Relaxed structures from a DFT study of these cases:
- interstitial N in Ni3Al (Pm-3m)
- a neutral Al vacancy in Ni3Al (Pm-3m)
- N trapped at a vacancy of Al in Ni3Al (Pm-3m)
- a neutral Ni vacancy in Ni3Al (Pm-3m)
- N trapped at a vacancy of Ni in Ni3Al (Pm-3m)
- N migration by the interstitial mechanism in Ni3Al (Pm-3m)

They can include metastable forms, forms that only their symmetry keeps from distorting, and reference structures, such as a clean host or a free molecule. Many lattices were held, and may come from another functional. Learned potentials proposed many of the starting structures, and made any amorphous part.

A supercell (27 Al, 1 N and 81 Ni atoms), relaxed in r2SCAN:
109
Lattice="10.5702 0 0 0 10.5702 0 0 0 10.5702" pbc="T T T"
N 1.766 1.763 1.768
Ni 3.591 1.757 1.767
Ni 7.042 1.761 1.761
Ni 10.51 1.76 1.764
Ni 5.291 3.533 1.762
Ni 8.799 3.53 1.762
Ni 1.768 3.59 1.77
Ni 3.534 5.298 1.763
Ni 7.045 5.29 1.761
Ni 10.562 5.291 1.763
Ni 1.759 7.046 1.762
Ni 5.292 7.046 1.761
Ni 8.802 7.045 1.761
Ni 3.533 8.797 1.762
Ni 7.045 8.801 1.761
Ni 10.563 8.802 1.762
Ni 1.768 10.506 1.766
Ni 5.293 10.558 1.762
Ni 8.798 10.563 1.762
Ni 5.291 1.762 3.534
Ni 8.798 1.761 3.531
Al 7.045 3.528 3.527
Ni 1.76 5.297 3.535
Ni 5.297 5.3 3.529
Ni 8.793 5.296 3.528
Al 3.527 7.047 3.529
Al 7.047 7.046 3.527
Al 10.563 7.047 3.528
Ni 1.761 8.798 3.535
Ni 5.298 8.792 3.53
Ni 8.793 8.796 3.528
Al 7.044 10.565 3.528
Ni 1.766 1.761 3.595
Al 3.569 3.573 3.572
Al 10.523 3.569 3.57
Al 3.571 10.52 3.573
Al 10.524 10.523 3.57
Ni 3.533 1.763 5.296
Ni 7.044 1.763 5.289
Ni 10.561 1.762 5.293
Ni 1.76 3.535 5.295
Ni 5.295 3.531 5.296
Ni 8.794 3.529 5.296
Ni 3.527 5.3 5.299
Ni 7.045 5.289 5.289
Ni 10.563 5.297 5.298
Ni 1.758 7.045 5.293
Ni 5.291 7.044 5.291
Ni 8.801 7.045 5.289
Ni 3.529 8.792 5.301
Ni 7.045 8.803 5.29
Ni 10.563 8.795 5.298
Ni 1.761 10.561 5.296
Ni 5.297 10.565 5.3
Ni 8.793 10.567 5.296
Ni 1.76 1.764 7.046
Ni 5.291 1.764 7.045
Ni 8.801 1.763 7.046
Al 3.527 3.529 7.047
Al 7.046 3.527 7.046
Al 10.564 3.528 7.048
Ni 1.759 5.29 7.048
Ni 5.29 5.289 7.045
Ni 8.802 5.288 7.046
Al 3.526 7.045 7.048
Al 7.047 7.046 7.047
Al 10.563 7.045 7.048
Ni 1.759 8.801 7.047
Ni 5.29 8.802 7.046
Ni 8.802 8.804 7.046
Al 3.527 10.565 7.047
Al 7.046 10.567 7.047
Al 10.563 10.566 7.047
Ni 3.532 1.763 8.799
Ni 7.045 1.762 8.803
Ni 10.563 1.763 8.802
Ni 1.762 3.533 8.803
Ni 5.297 3.529 8.795
Ni 8.794 3.529 8.797
Ni 3.529 5.297 8.796
Ni 7.045 5.289 8.803
Ni 10.564 5.296 8.798
Ni 1.76 7.044 8.804
Ni 5.29 7.045 8.802
Ni 8.802 7.045 8.803
Ni 3.527 8.794 8.793
Ni 7.045 8.803 8.803
Ni 10.564 8.795 8.796
Ni 1.76 10.563 8.799
Ni 5.296 10.566 8.793
Ni 8.795 10.567 8.796
Ni 1.765 1.763 10.511
Al 3.571 3.57 10.526
Al 10.525 3.568 10.527
Al 3.569 10.523 10.523
Al 10.525 10.525 10.525
Ni 5.291 1.761 10.562
Ni 8.8 1.762 10.564
Al 7.045 3.527 10.566
Ni 1.762 5.291 10.565
Ni 5.298 5.299 10.566
Ni 8.794 5.296 10.566
Al 3.527 7.047 10.564
Al 7.047 7.046 10.565
Al 10.564 7.045 10.566
Ni 1.761 8.8 10.562
Ni 5.297 8.794 10.563
Ni 8.795 8.796 10.565
Al 7.045 10.565 10.565

A supercell (26 Al, 1 N and 81 Ni atoms), relaxed in r2SCAN:
108
Lattice="10.5702 0 0 0 10.5702 0 0 0 10.5702" pbc="T T T"
Al 7.051 3.524 0.002
Al 10.566 7.041 0.003
Al 3.524 7.051 0.002
Al 7.051 7.052 -0.001
Ni 8.813 8.814 0
Al 7.04 10.566 0.003
Ni 10.566 8.823 1.75
Ni 8.822 10.567 1.75
Ni 5.279 0 1.765
N 1.742 1.744 1.777
Ni 3.554 1.76 1.763
Ni 7.046 1.759 1.767
Ni 10.516 1.756 1.761
Ni 5.282 3.523 1.766
Ni 8.809 3.528 1.764
Ni 1.758 3.555 1.764
Ni 3.522 5.283 1.766
Ni 7.047 5.288 1.768
Ni 10.569 5.28 1.765
Ni 1.758 7.047 1.767
Ni 5.287 7.048 1.768
Ni 8.81 7.045 1.764
Ni 3.527 8.81 1.764
Ni 7.044 8.81 1.764
Ni 1.754 10.517 1.76
Al 7.05 0.002 3.525
Ni 5.27 1.761 3.533
Ni 8.82 1.759 3.536
Al 7.047 3.52 3.528
Ni 1.76 5.271 3.533
Ni 5.285 5.286 3.527
Ni 8.808 5.286 3.527
Al 3.519 7.048 3.528
Al 7.048 7.049 3.526
Al 0.002 7.051 3.525
Ni 1.758 8.821 3.536
Ni 5.285 8.809 3.527
Ni 8.809 8.81 3.529
Al 3.529 3.529 3.561
Al 10.562 3.525 3.559
Al 3.524 10.563 3.559
Al 10.563 10.564 3.562
Ni 1.759 0.018 5.283
Ni 5.285 0.001 5.293
Ni 8.81 0 5.291
Ni 0.018 1.76 5.283
Ni 3.501 1.761 5.286
Ni 7.047 1.761 5.288
Ni 1.761 3.502 5.286
Ni 5.285 3.523 5.292
Ni 8.808 3.523 5.293
Ni 0 5.286 5.293
Ni 3.523 5.286 5.292
Ni 7.047 5.287 5.284
Ni 1.76 7.048 5.288
Ni 5.287 7.047 5.283
Ni 8.807 7.049 5.283
Ni -0.001 8.811 5.291
Ni 3.522 8.809 5.293
Ni 7.048 8.808 5.283
Ni 1.758 1.758 7.044
Ni 5.293 1.761 7.045
Ni 8.804 1.758 7.043
Al 7.048 3.527 7.038
Ni 1.761 5.293 7.044
Ni 5.289 5.29 7.041
Ni 8.805 5.29 7.043
Al 3.526 7.049 7.038
Al 7.05 7.051 7.043
Al 10.564 7.052 7.042
Ni 1.757 8.805 7.043
Ni 5.289 8.806 7.043
Ni 8.81 8.811 7.041
Al 7.051 10.564 7.042
Al 10.567 10.568 7.048
Al 3.525 3.526 7.054
Al 10.567 3.522 7.057
Al 3.521 10.567 7.057
Ni 10.562 1.746 8.818
Ni 3.532 1.76 8.804
Ni 7.046 1.758 8.8
Ni 1.759 3.533 8.804
Ni 5.301 3.528 8.795
Ni 8.795 3.53 8.797
Ni 3.527 5.302 8.794
Ni 7.049 5.291 8.801
Ni 10.566 5.3 8.797
Ni 1.757 7.047 8.8
Ni 5.29 7.05 8.801
Ni 8.808 7.047 8.806
Ni 3.529 8.796 8.797
Ni 7.046 8.809 8.806
Ni 10.568 8.812 8.814
Ni 1.745 10.563 8.818
Ni 5.299 10.566 8.797
Ni 8.811 10.569 8.814
Ni 1.757 1.758 10.518
Al 3.564 3.564 10.523
Al 10.526 3.567 10.524
Al 3.566 10.528 10.524
Ni 10.527 10.528 10.527
Ni 8.807 1.745 10.562
Ni 5.297 1.761 10.563
Ni 1.76 5.298 10.563
Ni 5.297 5.298 10.569
Ni 8.798 5.296 10.568
Ni 1.745 8.808 10.562
Ni 5.295 8.799 10.568

A supercell (26 Al, 1 N and 81 Ni atoms), relaxed in r2SCAN:
108
Lattice="10.5702 0 0 0 10.5702 0 0 0 10.5702" pbc="T T T"
Ni 5.28 1.757 0
Al 10.569 7.038 0
Ni 1.744 8.834 0.022
Ni 5.284 8.8 0.001
Ni 8.824 8.821 0.002
Al 7.037 10.565 0.002
Ni 0.021 8.835 1.746
Ni 8.826 10.554 1.749
N 1.749 1.69 1.75
Ni 7.045 1.75 1.76
Ni 10.523 1.731 1.754
Ni 3.56 1.755 1.765
Ni 1.758 3.541 1.76
Ni 5.302 3.531 1.762
Ni 8.797 3.527 1.76
Ni 3.525 5.285 1.762
Ni 7.053 5.298 1.762
Ni 10.567 5.282 1.76
Ni 5.29 7.048 1.761
Ni 1.757 7.051 1.759
Ni 8.813 7.053 1.758
Ni 3.505 8.806 1.762
Ni 7.044 8.807 1.758
Ni 5.268 10.56 1.763
Ni 5.284 1.758 3.527
Ni 8.808 1.752 3.527
Al 7.049 3.52 3.527
Ni 1.76 5.285 3.527
Ni 5.3 5.298 3.528
Ni 8.795 5.297 3.526
Al 3.524 7.038 3.525
Al 10.568 7.044 3.521
Al 7.049 7.056 3.526
Ni 1.76 8.807 3.506
Ni 5.284 8.798 3.523
Ni 8.81 8.803 3.525
Al 3.533 10.529 3.534
Al 10.561 10.532 3.539
Al 7.047 10.562 3.52
Ni 1.763 1.754 3.562
Al 3.564 3.567 3.566
Al 10.527 3.56 3.561
Ni 3.525 1.758 5.285
Ni 7.047 1.755 5.288
Ni 10.569 1.757 5.282
Ni 1.761 3.531 5.303
Ni 5.297 3.526 5.298
Ni 8.797 3.524 5.298
Ni 3.526 5.298 5.301
Ni 7.048 5.292 5.291
Ni 10.566 5.297 5.3
Ni 1.759 7.048 5.292
Ni 5.288 7.05 5.29
Ni 8.806 7.052 5.289
Ni 0 8.8 5.285
Ni 3.522 8.798 5.286
Ni 7.048 8.806 5.287
Ni 1.762 10.56 5.27
Ni 5.287 10.565 5.289
Ni 8.807 10.565 5.287
Ni 1.758 1.75 7.047
Ni 5.287 1.755 7.048
Ni 8.809 1.753 7.045
Al 3.526 3.52 7.05
Al 7.048 3.522 7.05
Ni 5.29 5.292 7.049
Ni 1.757 8.807 7.045
Ni 5.286 8.806 7.05
Ni 8.81 8.811 7.045
Al 0.001 10.564 7.038
Al 3.519 10.562 7.049
Al 10.565 3.518 7.053
Ni 1.761 5.298 7.055
Ni 8.804 5.291 7.051
Al 3.525 7.056 7.051
Al 7.05 7.053 7.051
Al 10.565 7.056 7.052
Al 7.05 10.563 7.052
Ni 10.568 1.736 8.823
Ni 3.526 1.752 8.809
Ni 7.043 1.753 8.81
Ni 1.758 3.527 8.798
Ni 5.296 3.524 8.798
Ni 8.799 3.523 8.801
Ni 3.525 5.297 8.797
Ni 7.049 5.291 8.806
Ni 10.566 5.295 8.801
Ni 1.756 7.053 8.814
Ni 5.287 7.052 8.807
Ni 8.81 7.051 8.811
Ni 0.001 8.821 8.825
Ni 3.524 8.804 8.812
Ni 7.043 8.811 8.812
Ni 1.747 10.555 8.828
Ni 5.286 10.565 8.809
Ni 8.816 10.568 8.817
Ni 1.752 1.732 10.524
Al 3.56 3.56 10.529
Al 10.528 3.559 10.53
Ni 8.822 1.736 10.569
Al 7.051 3.518 10.567
Ni 1.759 5.282 10.568
Ni 5.299 5.297 10.568
Ni 8.799 5.295 10.567
Al 3.519 7.044 10.569
Al 7.051 7.056 10.566
Al 3.537 10.532 10.562
Ni 10.551 10.524 10.553

A supercell (26 Al, 1 N and 81 Ni atoms), relaxed in r2SCAN:
108
Lattice="10.5702 0 0 0 10.5702 0 0 0 10.5702" pbc="T T T"
N 1.702 1.703 1.703
Ni 10.467 1.749 1.75
Ni 10.556 8.812 1.738
Ni 1.748 10.467 1.749
Ni 8.812 10.556 1.738
Ni 3.558 1.753 1.753
Ni 7.049 1.755 1.755
Ni 5.289 3.526 1.758
Ni 8.797 3.534 1.759
Ni 1.751 3.559 1.753
Ni 3.525 5.29 1.757
Ni 7.045 5.292 1.757
Ni 10.562 5.288 1.757
Ni 1.754 7.05 1.755
Ni 5.291 7.046 1.757
Ni 8.807 7.048 1.754
Ni 3.534 8.798 1.759
Ni 7.047 8.808 1.754
Ni 5.287 10.563 1.757
Ni 5.29 1.757 3.526
Ni 8.797 1.759 3.535
Al 7.046 3.525 3.525
Ni 1.757 5.29 3.526
Ni 5.294 5.295 3.526
Ni 8.796 5.299 3.528
Al 3.524 7.047 3.525
Al 7.048 7.049 3.524
Al 10.564 7.055 3.517
Ni 1.758 8.798 3.535
Ni 5.298 8.797 3.527
Ni 8.796 8.797 3.525
Al 7.054 10.565 3.517
Ni 1.751 1.753 3.559
Al 3.556 3.557 3.557
Al 10.525 3.56 3.56
Al 3.559 10.526 3.56
Al 10.521 10.521 3.553
Ni 3.525 1.757 5.29
Ni 7.045 1.757 5.292
Ni 10.562 1.756 5.288
Ni 1.757 3.526 5.29
Ni 5.294 3.526 5.295
Ni 8.796 3.528 5.299
Ni 3.525 5.295 5.295
Ni 7.046 5.291 5.291
Ni 10.564 5.298 5.299
Ni 1.756 7.046 5.292
Ni 5.29 7.047 5.291
Ni 8.805 7.05 5.293
Ni 3.527 8.797 5.299
Ni 7.049 8.806 5.293
Ni 10.563 8.798 5.296
Ni 1.756 10.563 5.288
Ni 5.298 10.565 5.298
Ni 8.798 10.564 5.296
Ni 1.754 1.755 7.05
Ni 5.291 1.757 7.046
Ni 8.807 1.754 7.048
Al 3.524 3.525 7.047
Al 7.048 3.524 7.049
Ni 1.756 5.292 7.046
Ni 5.29 5.291 7.047
Al 3.523 7.049 7.049
Ni 1.753 8.807 7.048
Al 10.564 3.517 7.055
Ni 8.805 5.293 7.05
Al 7.053 7.054 7.054
Al 10.564 7.062 7.062
Ni 5.292 8.806 7.05
Ni 8.813 8.814 7.057
Al 3.516 10.564 7.055
Al 7.062 10.565 7.062
Al 10.565 10.565 7.051
Ni 10.556 1.738 8.813
Ni 3.534 1.758 8.798
Ni 7.047 1.754 8.808
Ni 1.758 3.534 8.798
Ni 5.298 3.527 8.797
Ni 8.796 3.524 8.797
Ni 3.527 5.299 8.797
Ni 7.049 5.293 8.806
Ni 10.563 5.296 8.798
Ni 1.753 7.048 8.808
Ni 5.292 7.05 8.806
Ni 8.813 7.057 8.814
Ni 3.524 8.797 8.797
Ni 7.056 8.814 8.814
Ni 10.569 8.835 8.835
Ni 1.738 10.556 8.813
Ni 5.295 10.564 8.798
Ni 8.834 10.569 8.835
Ni 1.748 1.749 10.467
Al 3.559 3.56 10.526
Al 10.521 3.553 10.521
Al 3.552 10.522 10.522
Ni 8.813 1.738 10.556
Ni 5.287 1.756 10.563
Al 7.054 3.517 10.565
Ni 1.756 5.288 10.563
Ni 5.298 5.298 10.565
Ni 8.797 5.296 10.564
Al 3.516 7.055 10.565
Al 7.062 7.062 10.565
Al 10.564 7.05 10.565
Ni 1.738 8.813 10.556
Ni 5.295 8.798 10.564
Ni 8.834 8.835 10.569
Al 7.05 10.565 10.565

A supercell (27 Al, 1 N and 80 Ni atoms), relaxed in r2SCAN:
108
Lattice="10.5702 0 0 0 10.5702 0 0 0 10.5702" pbc="T T T"
N 1.76 1.76 1.707
Ni 3.564 1.761 1.759
Ni 7.044 1.761 1.753
Ni 10.526 1.761 1.758
Ni 5.282 3.526 1.758
Ni 8.809 3.526 1.758
Ni 1.76 3.564 1.758
Ni 3.525 5.282 1.758
Ni 7.044 5.285 1.756
Ni 10.568 5.282 1.758
Ni 1.761 7.045 1.753
Ni 5.285 7.045 1.756
Ni 8.806 7.045 1.756
Ni 3.525 8.81 1.758
Ni 7.044 8.807 1.756
Ni 10.567 8.809 1.758
Ni 1.761 10.526 1.759
Ni 5.282 10.568 1.758
Ni 8.809 10.568 1.758
Ni 5.3 1.762 3.532
Ni 8.79 1.761 3.532
Al 7.045 3.529 3.522
Ni 1.761 5.3 3.532
Ni 5.296 5.296 3.527
Ni 8.795 5.296 3.527
Al 3.528 7.046 3.522
Al 7.045 7.046 3.523
Al 10.563 7.046 3.522
Ni 1.761 8.791 3.532
Ni 5.296 8.795 3.527
Ni 8.795 8.795 3.527
Al 7.045 10.564 3.522
Ni 1.76 1.761 3.552
Al 3.566 3.567 3.569
Al 10.524 3.567 3.57
Al 3.567 10.525 3.57
Al 10.525 10.525 3.57
Ni 3.528 1.761 5.286
Ni 7.044 1.762 5.297
Ni 10.564 1.762 5.286
Ni 1.761 3.529 5.286
Ni 5.299 3.528 5.299
Ni 8.791 3.528 5.299
Ni 3.528 5.299 5.299
Ni 7.044 5.29 5.293
Ni 10.565 5.299 5.299
Ni 1.761 7.044 5.297
Ni 5.289 7.045 5.293
Ni 8.802 7.045 5.293
Ni 3.528 8.792 5.298
Ni 7.045 8.802 5.293
Ni 10.565 8.792 5.298
Ni 1.761 10.565 5.286
Ni 5.299 10.566 5.299
Ni 8.792 10.565 5.299
Ni 1.76 1.761 7.048
Ni 5.288 1.762 7.05
Ni 8.802 1.761 7.049
Al 3.525 3.526 7.04
Al 10.566 3.526 7.04
Ni 1.761 5.289 7.05
Ni 1.761 8.802 7.049
Al 3.525 10.566 7.04
Al 10.566 10.566 7.039
Al 7.045 3.527 7.057
Ni 5.287 5.288 7.052
Ni 8.804 5.288 7.052
Al 3.527 7.046 7.057
Al 7.046 7.046 7.054
Al 10.564 7.046 7.057
Ni 5.287 8.804 7.052
Ni 8.804 8.804 7.052
Al 7.045 10.565 7.057
Ni 1.76 0.018 8.808
Ni 5.284 0 8.801
Ni 8.806 -0.001 8.801
Ni 0.017 1.76 8.808
Ni 3.501 1.761 8.809
Ni 7.045 1.761 8.808
Ni 1.76 3.501 8.809
Ni 5.284 3.523 8.801
Ni 8.807 3.524 8.801
Ni -0.001 5.284 8.801
Ni 3.522 5.284 8.801
Ni 7.044 5.286 8.811
Ni 1.761 7.045 8.807
Ni 5.285 7.045 8.811
Ni 8.806 7.045 8.811
Ni 3.523 8.808 8.801
Ni 7.044 8.806 8.811
Ni 10.569 8.807 8.801
Al 3.531 3.531 10.53
Al 10.56 3.531 10.53
Al 3.531 10.561 10.53
Al 10.56 10.56 10.529
Al 7.045 0.002 10.564
Ni 5.269 1.762 10.561
Ni 8.822 1.761 10.561
Al 7.045 3.521 10.564
Ni 1.761 5.27 10.561
Ni 5.284 5.285 10.566
Ni 8.807 5.285 10.567
Al 0.002 7.046 10.564
Al 3.52 7.046 10.564
Al 7.045 7.046 10.566
Ni 1.761 8.822 10.561
Ni 5.285 8.807 10.567
Ni 8.806 8.807 10.566
